GGA-PBEsol predicts that tetragonal (P42/nmc) HfO2 with Sc on 18.8% of the cation sites and compensating vacancies on 4.69% of the O sites (stress-free, one quasi-random Hf26Sc6O61 cell) (remark: the same calculation in r2SCAN+rVV10 missed its lab check; the tetragonal cell is distorted, and is tetragonal only on average; nearer to cubic than to tetragonal) has a one third of the trace of the static dielectric tensor at fixed strain of 25.2, a lowest principal static dielectric constant at constant strain of 23.4, an intermediate principal clamped static permittivity ε^S of 24.9 and a maximum principal value of the clamped static dielectric tensor (constant strain) of 27.3.
GGA-PBEsol gives tetragonal (P42/nmc) HfO2 with Lu on 12.5% of the cation sites and Ta on 12.5% of the cation sites (stress-free, one quasi-random Hf24Lu4Ta4O64 cell) (remark: the same calculation in r2SCAN+rVV10 missed its lab check; the tetragonal cell is distorted, and is tetragonal only on average) a one third of the trace of the static dielectric tensor at fixed strain of 43.1, a lowest principal static dielectric constant at constant strain of 23.9, an intermediate principal clamped static permittivity ε^S of 47.8 and a maximum principal value of the clamped static dielectric tensor (constant strain) of 57.4.
GGA-PBEsol predicts that SrTiO3 (perovskite) ((001) film at -3% biaxial strain, space group I4cm, pseudocubic axes a ≤ b, single domain at 0 K and fixed strain) (remark: the same calculation in r2SCAN+rVV10 missed its lab check; the cell is polar, so this may be a frozen ferroelectric's response; omits the quantum motion that keeps real SrTiO3 non-polar) has a mean static relative permittivity of 66.1, a static ε_r perpendicular to the film surface of 36.7, a static dielectric constant along a of 80.7, a static dielectric tensor component ε_bb of 80.7 and a total (ionic + electronic) dielectric constant in the c direction of 36.7.
r²SCAN gives vacancy-compensated Ca-doped Pca2₁ HfO2, Ca on 6.25% of cation sites and vacancies on 3.12% of O sites ((111) film at 0% biaxial strain, one quasi-random Hf30Ca2O62 cell) (remark: not checked against measurements) a one third of the trace of the static dielectric tensor at fixed strain of 21.3, an ε_zz^S (static, z along the film normal) of 21.8, a mean high-frequency relative permittivity of 4.58, a static k value along the long a-axis at fixed strain of 19.2, a static dielectric constant along b at fixed strain of 22.2 and a clamped static relative permittivity along the polar axis c of 22.6.
r²SCAN gives monoclinic (P21/c) ZrO2 with uncompensated vacancies on 3.12% of the O sites (clamped to the polar phase's (001) plane at +2% biaxial strain, in its own lowest orientation, Zr32O62 cell) (remark: not checked against measurements) a one third of the trace of the static dielectric tensor at fixed strain of 20.3, a low-frequency clamped dielectric constant normal to the film, long and twofold axes in-plane of 23.0, a mean high-frequency relative permittivity of 5.43, a lowest principal static dielectric constant at constant strain of 17.0, an intermediate principal clamped static permittivity ε^S of 20.9 and a maximum principal value of the clamped static dielectric tensor (constant strain) of 23.0.
LDA predicts that tetragonal P42/nmc ZrO2 with Lu substituting 6.25% of the cation sites and charge-compensating vacancies on 1.56% of the O sites (clamped to the polar phase's (001) plane at -2% biaxial strain, in its own lowest orientation, one quasi-random Zr30Lu2O63 cell) (remark: the same calculation in r2SCAN+rVV10 missed its lab check) has a one third of the trace of the static dielectric tensor at fixed strain of 32.6, a static permittivity normal to the film at fixed strain, with its fourfold axis in the film's plane of 39.0, a lowest principal static dielectric constant at constant strain of 22.3, an intermediate principal clamped static permittivity ε^S of 35.7 and a maximum principal value of the clamped static dielectric tensor (constant strain) of 39.7.
GGA-PBEsol gives the P21/c monoclinic phase of ZrO2 with Mg dopants at 3.12% of cation sites and charge-neutralizing O vacancies at 1.56% of sites (clamped to the polar phase's (111) plane at 0% biaxial strain, in its own lowest orientation, one quasi-random Zr31MgO63 cell) (remark: not checked against measurements; the monoclinic phase is strongly distorted) a one third of the trace of the static dielectric tensor at fixed strain of 26.6, a static permittivity normal to the film at fixed strain, with its long axis at about 55° to the film's normal, its twofold axis at about 55° to the film's normal and the normal within its acute angle of 24.1, a mean high-frequency relative permittivity of 5.22, a lowest principal static dielectric constant at constant strain of 18.2, an intermediate principal clamped static permittivity ε^S of 25.3 and a maximum principal value of the clamped static dielectric tensor (constant strain) of 36.4.
r2SCAN+rVV10 gives monoclinic (P21/c) ZrO2 with Ti on 6.25% of the cation sites (clamped to the polar phase's (111) plane at -2% biaxial strain, in its own lowest orientation, one quasi-random Zr30Ti2O64 cell) (remark: not checked against measurements; the monoclinic phase is strongly distorted) a one third of the trace of the static dielectric tensor at fixed strain of 23.6, a static permittivity normal to the film at fixed strain, with its long axis at about 55° to the film's normal, its twofold axis at about 55° to the film's normal and the normal within its acute angle of 21.4, a mean high-frequency relative permittivity of 4.96, a lowest principal static dielectric constant at constant strain of 17.1, an intermediate principal clamped static permittivity ε^S of 23.2 and a maximum principal value of the clamped static dielectric tensor (constant strain) of 30.6.
r2SCAN+rVV10 with PBEsol's Born charges and ε∞ predicts that rutile-type TiO2 with 7 Ge substituted for Ti per 8 formula units (one quasi-random cell, stress-free, space group Immm, the ideal rutile cell's axes a ≤ b, single domain at 0 K and fixed strain) (remark: this method missed its lab check; undoped rutile TiO2 comes out much too soft) has a mean static relative permittivity of 16.8, a static dielectric constant along a of 18.4, a static dielectric tensor component ε_bb of 18.4 and a total (ionic + electronic) dielectric constant in the c direction of 13.7.
HSE predicts that polar orthorhombic (Pca21) ZrO2 with Al on 6.25% of the cation sites and compensating vacancies on 1.56% of the O sites (stress-free, one quasi-random Zr30Al2O63 cell) has a one third of the trace of the static dielectric tensor at fixed strain of 28.1, a static k value along the long a-axis at fixed strain of 20.6, a static dielectric constant along b at fixed strain of 28.2 and a clamped static relative permittivity along the polar axis c of 35.6.
HSE predicts that tetragonal (P42/nmc) HfO2 with Sn on 6.25% of the cation sites (stress-free, one quasi-random Hf30Sn2O64 cell) (remark: the same calculation in r2SCAN+rVV10 missed its lab check; the tetragonal cell is distorted, and is tetragonal only on average; linear only in small fields; functionals disagree widely) has a one third of the trace of the static dielectric tensor at fixed strain of 29.9, a lowest principal static dielectric constant at constant strain of 17.9, an intermediate principal clamped static permittivity ε^S of 32.9 and a maximum principal value of the clamped static dielectric tensor (constant strain) of 39.0.
r²SCAN predicts that titanium-doped tetragonal-phase Hf0.5Zr0.5O2 (P42/nmc), doping level 6.25% of cation sites (clamped to the polar phase's (001) plane at -3% biaxial strain, in its own lowest orientation, one quasi-random Hf15Zr15Ti2O64 cell) (remark: the same calculation in r2SCAN+rVV10 missed its lab check; the tetragonal cell is distorted, and is tetragonal only on average) has a one third of the trace of the static dielectric tensor at fixed strain of 32.0, a mechanically clamped static dielectric constant in the film's thickness direction, with the fourfold axis in that direction of 18.3, a lowest principal static dielectric constant at constant strain of 18.2, an intermediate principal clamped static permittivity ε^S of 34.6 and a maximum principal value of the clamped static dielectric tensor (constant strain) of 43.1.